First-principles data

| compound | space group | theory | result |
|---|---|---|---|
| BaAu2SnBi | #119 | r2SCAN+rVV10 | Re εr at 633 nm wavelength -5.3; ε2 at 633 nm 8.1 |
| Na3Cr3SiS8 | #166 | r2SCAN meta-GGA | in-plane (ab) electron effective mass 0.66 m0; electron m* (∥ c) 3.0 m0 |
| Cs3K3MgF8 | #166 | r2SCAN meta-GGA | mean atomic volume 22.1 A^3/atom |
| Mg8Pd2Si | #12 | r2SCAN meta-GGA | mean atomic volume 19.2 A^3/atom |
| CsNaTcBr6 | #163 | r2SCAN+rVV10 | magnetic moment per atom 0.00 μB per atom |
| Sr4SiAs4 | P42/nmc | r2SCAN+rVV10 | energy offset between the first and second valence bands 0.00 eV |
| K2TaWO6 | #225 | r2SCAN+U | O 2p orbital occupancy per atom 4.9; oxygen 2p band centre (filled states only, Fermi level at zero) -5.20 eV |
| Ag4AuSn | Amm2 | r2SCAN meta-GGA | average Bader charge of Ag 0.03 e; average Bader charge of Au -0.33 e; average Bader charge of Sn 0.22 e |
| LaRuIn4 | #51 | r2SCAN meta-GGA | average Bader volume per La atom 24.5 Å^3; average Bader volume per Ru atom 21.6 Å^3; average Bader volume per In atom 23.8 Å^3 |
| Ti4RhGa3 | #123 | r2SCAN meta-GGA | bare Drude plasma energy 3.61 eV; minimum unscreened plasma energy over polarizations 3.35 eV; lowest plasmon excitation energy 15.13 eV; quasi-static Q_LSPR (−ε1/ε2) at 633 nm 0.13; percentage of solar radiation absorbed by an opaque slab 41 %; fraction of daylight transmitted by a 10-nm-thick film 23 % |
| DyCoC2 | #38 | r2SCAN meta-GGA | elastic stiffness C44 150 GPa; elastic stiffness C55 89.4 GPa; elastic stiffness C66 89.5 GPa |
| Sr2LaMoO6 | #12 | r2SCAN+U | shortest Mo–O bond length 1.92 angstrom; shortest La–O bond length 2.35 angstrom; shortest Sr–O bond length 2.54 angstrom |